{"compound": "AgHgRbTe₂", "space_group": "Pnma", "method": "r²SCAN+rVV10", "incompressibility [GPa]": 32}
{"compound": "GaO₆OsPb₂", "space_group": "C2/m", "method": "r2SCAN", "formation energy [eV per atom]": -1.4}
{"compound": "Al₃ErGaMo₂", "space_group": "Fmm2", "method": "r2SCAN", "theoretical density [g/cm³]": 7.17, "E_compound − E_competing phases [meV atom⁻¹]": 32, "electronic DOS g(EF) [per eV per atom]": 0.41}
{"compound": "GeHfO₆Sr₂", "space_group": "C2/m", "method": "DD-r²SCANH with spin-orbit coupling", "computed electronic band gap [eV]": 7.7}